{"formula": "tetragonal Ag6ZnSb", "sg": "#123", "xc": "DFT (r2SCAN)", "Sb quadrupolar coupling constant CQ (absolute value) [MHz]": 118, "highest nuclear quadrupole resonance frequency of antimony [MHz]": 35.3}
{"formula": "SrNbIr2Al", "sg": "I-4m2", "xc": "DFT (r2SCAN)", "Nb quadrupolar coupling constant CQ (absolute value) [MHz]": 33.3, "highest nuclear quadrupole resonance frequency of niobium [MHz]": 5.55, "principal EFG component Vzz at the Al site [×10²¹ V/m²]": 0.64, "electric field gradient asymmetry η at the aluminum nucleus": 0.00, "Al quadrupolar coupling constant CQ (absolute value) [MHz]": 2.27, "highest nuclear quadrupole resonance frequency of aluminum [MHz]": 0.681}